Formula; Space group; System; expt.; Functional; Remark; Electron affinity [eV]
tetragonal CdLiPSe4; I-4; (100) slab, d_slab = 12.4 Å; -; DFT-r2SCAN; -; 3.87
HgGeSe; Pmn21; (110) surface, 16.6 Å film; -; TASK; -; 3.99
corundum-type In2O3; R-3c; (0001) surface, 9.7 Å film; In2O3 (Ia-3): electron affinity 4.45 eV; DFT-r2SCAN; -; 4.63
HfGeO4; I41/amd; (110) surface, 11.8 Å film; -; DFT-HSE06; -; 3.60
monoclinic Al3YO6; C2/c; (001) slab, d_slab = 10.2 Å; -; DFT-r2SCAN; -; 2.07
tetragonal ordered In0.2Al0.8P0.2Sb0.8; I-4; (100) slab, d_slab = 19.2 Å; -; DFT-HSE06; -; 4.17
BaAs2P; C2/m; (001) surface, 13.5 Å film; -; SCAN+rVV10; -; 3.33
triclinic ScSeS; P-1; (100) slab, d_slab = 3.7 Å; -; DFT-r2SCAN; -; 4.56
tetragonal PbCs2Cl2Br2; I4/mmm; (100) slab, d_slab = 8.4 Å; -; HISS; -; 2.29
Mg2C3; Pnnm; (001) surface, 9.3 Å film; -; SCAN; -; 2.47
InGeS3; -; Te substituting for S in a sheet, 4.17% Te; -; DFT-HSE06; doubtful; 4.30
BeHgZnTe3; Imm2; (010) surface, 8.5 Å film; -; sX-LDA; -; 3.75